Calculated properties

With DFT (LDA), we obtain for ML TiOF2 (structure type: NbOI2) (in a form with no polar shift, on the polar form's lattice) (remark: not checked against measurements; the polar form is unstable) an energy relative to the polar form of 119.32 meV per 8-atom cell.